DFT results

Within r2SCAN, diffusion of the Ti self-interstitial along the (101) twin boundary in C54 TiSi2 (a shortest, c longest) (remark: not checked against measurements) is found to have an E_seg relative to the same defect in bulk TiSi₂ (negative = bound) of 0.24 eV.